With TASK on r2SCAN geometries, we obtain for GaAlAs2 (P-4m2) with C on 3.12% of the Al sites (3.4×10²⁰ cm⁻³) (ordered alloy, periodic array of neutral dopants, at the undoped r2SCAN lattice, no spin-orbit coupling) (remark: not checked against measurements) a percentage contribution of carbon to the conduction band minimum (CBM) of 1.5 % and a CBM spin splitting (minority − majority) of 0.023 eV.